Calculated properties

crystal, space group, case, method, remark, result
Au4H4SeS3, Cm, -, r²SCAN+D3(BJ)-ATM, -, calculated smallest direct gap 1.955 eV
AlGaS3, "Cc, No. 9", +0.5% uniaxial strain along [001], DFT-PBEsol, -, "energy relative to the unstrained cell 0.132 meV/atom; uniaxial stress, positive in tension 0.397 GPa"
NiIn2, Fm-3m, -, TM, -, energy of formation -0.14 eV per atom
Al6SbAs5, Cm, -, DFT-HSE06, -, volume 24.7 Å³ per atom
Si7C, "P-4m2, No. 115", at 5 GPa, GFN1-xTB (tight binding), -, density of states within about 0.2 eV of the Fermi level 0.045 states/eV per atom
CoRhMo2, "Pmmm, No. 47", -, DFT-r2SCAN, -, volume 13.6 Å³ per atom
ordered Al0.25Ga0.75P0.5As0.25Sb0.25, "Pmm2, No. 25", -, SCAN, doubtful, hole mass (harmonic mean over directions) 0.290 m_e
TiAs2O6F2, "P-3, No. 147", -, DFT-r2SCAN, doubtful, mean electron mass 2.09 electron masses